Computed values

Task: estimate the GFN1-xTB (tight binding) result for Si2Ge3C (Imm2) (remark: without LO-TO splitting).
Answer: highest optical phonon frequency at Γ 498 cm⁻¹

Task: estimate the vdW-DF-C09 result for CsSr2SbO (P4/mmm) (remark: without LO-TO splitting).
Answer: highest optical phonon frequency at Γ 330 cm⁻¹